Simulation summary

amorphous Pd80Si20 with one added Bi atom, relaxed from the largest voids, mean over sites
functional: DFT-r2SCAN
remark: not checked against measurements; a learned potential made the glass
E_sol vs. bulk Bi: 0.24 eV
solution energy at the saddle point of the lowest-barrier hop, relative to bulk Bi: 1.10 eV

AuAl2 (gold dialuminide) (space group #225), silicon at the gold position
functional: optB86b-vdW on r²SCAN geometries
remark: not checked against measurements
solution energy of Si relative to bulk Si and bulk Au: 1.48 eV

Ti5Si3 (pentatitanium trisilicide) (space group #193), osmium at the titanium position, the lowest of the inequivalent sites, rich limits set by the pure elements or spontaneous vacancies, ignoring other compounds
functional: DFT-r2SCAN
remark: not checked against measurements
solution energy of Os under Ti-rich conditions, relative to bulk Os: 0.16 eV
solution energy of Os under Si-rich conditions, relative to bulk Os: -1.14 eV

MoC (molybdenum monocarbide) (space group #187), tin at the carbon position, rich limits set by the pure elements or spontaneous vacancies, ignoring other compounds
functional: optB86b-vdW on r²SCAN geometries
remark: not checked against measurements
solution energy of Sn under Mo-rich conditions, relative to bulk Sn: 7.72 eV
solution energy of Sn under C-rich conditions, relative to bulk Sn: 8.17 eV

amorphous Ru37Ta37N26 with one added Pt atom, relaxed from the largest voids, mean over sites
functional: DFT-r2SCAN
remark: not checked against measurements; a learned potential made the glass
E_sol vs. bulk Pt: 0.25 eV

amorphous Ta3N5 with one added Sn atom, charge +3, Fermi level at mid-gap, mean over cells' lowest sites
functional: DFT-r2SCAN
remark: not checked against measurements; a learned potential made the glass; charge or spin leaves the guest in some cells
E_sol vs. bulk Sn: -0.78 eV
solution energy (atomic Sn reference): -3.91 eV

TiSi2 (titanium disilicide) (space group #63), germanium at an interstitial site
functional: DFT-r2SCAN
remark: not checked against measurements; it pushes an atom of Si off its site
Ge defect formation energy (reference: elemental bulk Ge): 4.79 eV

Nb2N (niobium subnitride) (space group #162), chromium at the niobium position
functional: optB86b-vdW on r²SCAN geometries
remark: not checked against measurements
solution energy of Cr relative to bulk Cr and bulk Nb: 1.51 eV

MoP (space group P-6m2), Bi on Mo's site
functional: optB86b-vdW on r²SCAN geometries
remark: not checked against measurements
solution energy of Bi relative to bulk Bi and bulk Mo: 5.79 eV

Ti2CN (space group I41/amd), interstitial Cr, an ordered alloy
functional: PBEsol on r²SCAN geometries
remark: not checked against measurements
Cr defect formation energy (reference: elemental bulk Cr): 6.93 eV

an extra Mo atom in amorphous Sc2O3, charge +5, Fermi level at mid-gap, mean over cells' lowest sites
functional: HSE06 on r²SCAN geometries
remark: not checked against measurements; a learned potential made the glass
solution energy (atomic Mo reference): -6.04 eV

amorphous Sc2O3 with one added Co atom, charge +3, Fermi level at mid-gap, mean over cells' lowest sites
functional: DD-PBE0 on r²SCAN geometries
remark: not checked against measurements; a learned potential made the glass
solution energy (atomic Co reference): -2.36 eV